First-principles data

| Formula | Functional | Remark | Result |
|---|---|---|---|
| glassy Ge9As24Sb21Se46 (at.%) | r²SCAN+rVV10 | a learned potential made the glass | harmonic c_V at 500 K 0.284 J/g·K; harmonic c_V at 600 K 0.285 J/g·K |
| glassy (SnO2)0.77(ZrO2)0.23 | r²SCAN+rVV10 | a learned potential made the glass | harmonic c_V at 100 K 0.159 J/g·K; harmonic c_V at 150 K 0.241 J/g·K; harmonic c_V at 200 K 0.306 J/g·K; harmonic c_V at 250 K 0.355 J/g·K; harmonic c_V at 300 K 0.391 J/g·K; harmonic c_V at 400 K 0.436 J/g·K |
| glassy (SiO2)0.824(B2O3)0.088(Y2O3)0.088 | r²SCAN+rVV10 | a learned potential made the glass | harmonic c_V at 500 K 0.871 J/g·K; harmonic c_V at 600 K 0.927 J/g·K |
| amorphous Al57Sr43 oxide | r²SCAN+rVV10 | a learned potential made the glass | harmonic c_V at 500 K 0.674 J/g·K; harmonic c_V at 600 K 0.701 J/g·K |
| glassy (In2O3)0.607(Al2O3)0.179(SiO2)0.107(SnO2)0.107 | r²SCAN+rVV10 | a learned potential made the glass | harmonic c_V at 500 K 0.483 J/g·K; harmonic c_V at 600 K 0.499 J/g·K |
| glassy Si67N23H10 (density 2.348 g/cm³) | r²SCAN+rVV10 | a learned potential made the glass | harmonic c_V at 500 K 0.932 J/g·K; harmonic c_V at 600 K 0.977 J/g·K |
| glassy (HfO2)0.81(MgO)0.164(La2O3)0.026 | r²SCAN+rVV10 | a learned potential made the glass | harmonic c_V at 100 K 0.124 J/g·K; harmonic c_V at 150 K 0.186 J/g·K; harmonic c_V at 200 K 0.234 J/g·K; harmonic c_V at 250 K 0.270 J/g·K; harmonic c_V at 300 K 0.296 J/g·K; harmonic c_V at 400 K 0.329 J/g·K |
| glassy Ge23Sb11Se42S24 (at.%) | r²SCAN+rVV10 | a learned potential made the glass | harmonic c_V at 100 K 0.222 J/g·K; harmonic c_V at 150 K 0.272 J/g·K; harmonic c_V at 200 K 0.300 J/g·K; harmonic c_V at 250 K 0.316 J/g·K; harmonic c_V at 300 K 0.326 J/g·K; harmonic c_V at 400 K 0.336 J/g·K |